Simulation summary

argutite (GeO2), Au(Ge), charge -1, spin 1, about D2h symmetry, nucleus: Ge with 6 O at 1.84 to 1.91 Å, 3.44 Å from the atom with the most spin, mean of 4 alike by HSE (remark: the isotropic part lacks core polarization) -> isotropic ⁷³Ge hyperfine constant -0.41 MHz, ⁷³Ge axial hyperfine parameter b (defined by A∥ = a + 2b) -0.12 MHz
a-InGaZnO (In:Ga:Zn = 1:1:2), O atom (bonded to 1 In and 3 Zn; 2.62 Å from the defect) at an O vacancy holding one H (charge -1; as H on metal; the missing O was bonded to 2 In and 2 Zn; nearest metals Zn at 1.7 Å, Zn at 2.0 Å, In at 2.1 Å, In at 2.1 Å and In at 3.1 Å) by LAK on r2SCAN geometries (remark: such values missed their lab check; a learned potential made the glass; it may ionize in a larger cell; metals trap two of the electrons, and in HSE06 such forms are almost never as stable as charge +1) -> nuclear quadrupole coupling constant C_Q of ¹⁷O 1.24 MHz